First-principles data

## LaAsO4 [No. 88]
r²SCANh results
calculated electronic band gap: 6.10 eV

## ThRu2Si2 [No. 139]
DFT (r2SCAN) results
width of the spectral range with hyperbolic behavior: 0.00 eV
C* value in CIELAB colour space: 4
CIE L*: 73
red–green coordinate a*: 0.00
colour coordinate b*: 4
minimum principal-axis plasma energy ħω_p,min: 3.61 eV

## HoScOs(1 0 2) slab [No. 62]
DFT (r2SCAN) results
work function: 3.16 eV

## Sr2Rh3Zn(01-12) slab [No. 166]
DFT (r2SCAN) results
work function: 2.98 eV

## GaAlN2 [No. 156]
DFT (r2SCAN) results
r2SCAN-BTE phonon thermal conductivity at 300 K, maximised over all directions: 213.26 W/m·K

## Co2AsTe2 [No. 194]
r²SCAN+rVV10 results
ωp,a: 4.16 eV
b-axis plasma frequency: 4.16 eV
plasma frequency for light polarized along c: 2.35 eV
maximum plasma frequency over all directions: 4.16 eV

## GaCrO3 [C2/c], (100) surface
r²SCAN+U results
surface formation energy: 1.51 J/m2

## CsPt2Bi2 [No. 12]
r²SCAN+rVV10 results
ΔHf: -0.37 eV/atom

## inverse trirutile Cr2WO6
r²SCAN+U with independent particles and r²SCAN+U's gap results
spread of the absorption onset energy E_onset between polarisations: 0.11 eV
IPA optical dielectric constant: 6.54
optical absorption coefficient α at 589 nm: 0.44 per μm
maximum theoretical power conversion efficiency (PCE) of a solar absorber layer 30 nm thick: 5.6 %

## CdIn3AsTe4 [No. 1]
DFT (r2SCAN) results
V/N: 34.5 Å^3/atom

## ScPdGe [P-62m]
r²SCAN+rVV10 results
modulus of rigidity: 63 GPa
Young's modulus E: 164 GPa

## Ba2Sr3Bi3 [No. 193]
DFT (r2SCAN) results
crystallographic density Dx: 5.79 g cm⁻³
energy above the convex hull of competing phases: 17 meV atom⁻¹
cohesive energy: 3.13 eV/atom
density of states at the Fermi energy: 0.13 per eV per atom